Task: estimate the RPBE on r²SCAN+rVV10 geometries result for a tetragonal P4mm KNbO3(001) ferroelectric capacitor with Ir(001) electrodes under short-circuit boundary conditions (17 cation planes thick, ending in NbO2, fcc Ir strained to fit the film, abrupt single-domain model) (remark: not checked against measurements; sensitive to the k-mesh; carriers spilled into the film in r2SCAN+rVV10, so barriers and fields reflect a pinned band edge, not the interface).
Answer: out-of-plane electric field Ez inside the film (negative if antiparallel to P) -2.1 MV/cm

Task: estimate the r²SCAN+rVV10 result for a shorted capacitor of wurtzite GaN (0001) between O-ended RuO2(101) electrodes (8 cation planes thick, rutile RuO2 strained to fit the film, single domain) (remark: not checked against measurements; the electrode is strained by up to 5.2%; an electrode reconstructed; an interface reacted).
Answer: out-of-plane electric field Ez inside the film (negative if antiparallel to P) -4.4 MV/cm

Task: estimate the RPBE on r²SCAN+rVV10 geometries result for a short-circuited metal-ferroelectric-metal capacitor of P4mm BaTiO3(001) with SrO-terminated SrRuO3(001) as the metal (tFE = 17 cation layers, TiO2-terminated, film strain εxx = εyy = -3%, cubic perovskite SrRuO3 strained to the FE lattice, sharp interfaces, single domain) (remark: not checked against measurements; sensitive to spin; carriers spilled into the film in r2SCAN+rVV10, so barriers and fields reflect a pinned band edge, not the interface).
Answer: out-of-plane electric field Ez inside the film (negative if antiparallel to P) -3.9 MV/cm

Task: estimate the PBEsol on r²SCAN+rVV10 geometries result for an MFM capacitor at V = 0 (film: Pca21 Hf0.5Zr0.5O2 (111), both electrodes: Ru (0001)) (6 cation planes thick, ordered alloy, hcp Ru strained to fit the film, abrupt single-domain model, polarization counted from cubic fluorite, with Y in place of all the outermost cations and 1/2 O removed for each outermost cation at its top interface, polarized toward the top interface) (remark: not checked against measurements).
Answer: out-of-plane electric field Ez inside the film (negative if antiparallel to P) 1.8 MV/cm

Task: estimate the RPBE on r²SCAN+rVV10 geometries result for a shorted capacitor of tetragonal (P4mm) PbTiO3 (001) between Pt(001) electrodes (17 cation planes thick, ending in PbO, fcc Pt strained to fit the film, abrupt single-domain model, with Ca in place of all the outermost cations at its top interface, polarized away from the top interface) (remark: not checked against measurements).
Answer: out-of-plane electric field Ez inside the film (negative if antiparallel to P) -1.4 MV/cm

Task: estimate the TASK on r²SCAN+rVV10 geometries result for a tetragonal P4mm KNbO3(001) ferroelectric capacitor with Pt(001) electrodes under short-circuit boundary conditions (17 cation planes thick, ending in KO, fcc Pt strained to fit the film, abrupt single-domain model) (remark: not checked against measurements).
Answer: out-of-plane electric field Ez inside the film (negative if antiparallel to P) -3.0 MV/cm

Q: What does TASK on r²SCAN+rVV10 geometries give for a shorted Al0.67Sc0.33N thin-film capacitor (wurtzite structure, (0001) orientation) with WN(0001) electrodes terminated by nitrogen (abrupt-interface single-domain slab with 8 cation planes, minority cations forming ordered zigzag chains, film lattice imposed in plane on NiAs-type WN) (remark: not checked against measurements; an electrode reconstructed; a band edge is near the Fermi level in r2SCAN+rVV10, so carriers may spill into the film)?
A: The out-of-plane electric field Ez inside the film (negative if antiparallel to P) is 2.6 MV/cm.

Q: What does LDA on r²SCAN+rVV10 geometries give for a short-circuited Pt(111)/wurtzite Al0.67Sc0.33N(0001)/Pt(111) capacitor (12 cation layers thick, ordered alloy with minority cations in zigzag chains, fcc Pt strained to match the film, abrupt interfaces, single domain) (remark: not checked against measurements)?
A: The out-of-plane electric field Ez inside the film (negative if antiparallel to P) is 1.1 MV/cm.